First-principles data

Crystal  Space group  Theory  Remark  E_mix (ref. V3Ag2 and V3Cu2, both I4/mmm) [meV atom⁻¹]
orthorhombic V6CuAg3  Amm2  LDA  doubtful: it includes the strain energy of another functional's geometry  28.83